| Formula | Case | Method | Remark | Result |
|---|---|---|---|---|
| hydroxylated α-cristobalite SiO$_2$(101) (single silanols, 4.9 OH/nm²) | C atom (in a molecule with no bond to the surface; bonded to 2 C and S) of intact adsorbed PhSH, 0.61 nm⁻² coverage | HSE06 ΔSCF on r²SCAN+rVV10 geometries | not checked against measurements | core-level C 1s binding-energy shift (relative to C bonded to 2 C and S in gaseous PhSH) 0.00 eV |
| p(2×1)-O/Mo(110) (0.5 ML, threefold hollow) | C atom (bonded to F and 2 C; one of 2 alike) of intact adsorbed hexafluorobutadiene, 0.89 nm⁻² coverage | RPBE ΔSCF on r²SCAN+rVV10 geometries | not checked against measurements; a bond of the surface opens | core-level C 1s binding-energy shift (relative to C bonded to 2 C and F in gaseous C4F6, after adding the adsorbate-free surface's work function) -2.81 eV |
| clean Ru(0001) | C atom (bonded to 3 H and Al, and to Ru of the surface; one of 2 alike) of intact adsorbed AlMe2(OiPr), 0.99 nm⁻² coverage | RPBE ΔSCF on r²SCAN+rVV10 geometries | not checked against measurements; at best metastable, as a reacted form is lower | core-level C 1s binding-energy shift (relative to C bonded to 3 H and Al in gaseous AlMe2(OiPr), after adding the adsorbate-free surface's work function) -1.15 eV |
| hydroxylated monoclinic HfO2(-111), with 2.3 terminal OH and 2.3 bridging OH per nm² | C atom (in C3H8HfN; bonded to 2 H, N and C) of the adsorbed product of the step O-H* + (O)2Hf(NEtMe)2* → (O)3Hf(NEtMe)* + HNEtMe (earlier: Hf(NEtMe)4 binds at O-H and loses NEtMe as HNEtMe, then the grafted group loses NEtMe as HNEtMe to another O-H), coverage 0.76 per nm² | HSE06 ΔSCF on r²SCAN+rVV10 geometries | not checked against measurements; the product may have lower forms | core-level C 1s binding-energy shift (relative to C bonded to 2 H, N and C in gaseous Hf(NEtMe)4) 0.04 eV |